compound & system & functional & remark & S-O bond distance [Å] & S–Mo(surf) bond length [Å] & height along the surface normal, measured from the adsorbate-free slab's topmost heavy atom [Å] \\
\hline
clean Mo(110) & S atom (bonded to 2 O, and to Mo of the surface) of intact adsorbed SO2, at a coverage of 0.89/nm² & r2SCAN+rVV10 & at best metastable, as a reacted form is lower & 1.66 & 2.41 & 2.1 \\